Si(100)-(2×1), with one Cl on each dimer atom, etch step (*Ge)(*Si)SiCl2 + Cl(g) → (*Si)SiCl3 + *Ge• (Cl• breaking the Si-Ge back bond, from the Si side; once the site has reacted with 1 Cl2; Ge in place of one of the site's Si neighbours), 1.18 nm² cell / RPBE//r²SCAN+rVV10 (remark: not checked against measurements; includes the strain of a crowded layer; without the halogen atom's spin-orbit coupling) / adsorption energy of the unreacted molecule (negative = exothermic) -0.23 eV / energy of the product relative to the separated reactants -1.88 eV
hydroxylated α-cristobalite SiO2(101) (4.9 OH/nm², single silanols), etch step (*O)2GeF2 + HF(g) → (*O)GeF3 + *OH (HF breaking the Ge-O back bond; once the site has reacted with 1 HF; Ge in place of the reacting Si atom), cell area 1.63 nm² / r²SCAN+rVV10 (remark: not checked against measurements) / adsorption energy of the pre-reaction complex (negative if exothermic) -0.71 eV / energy change on forming the product from the separated reactants -0.38 eV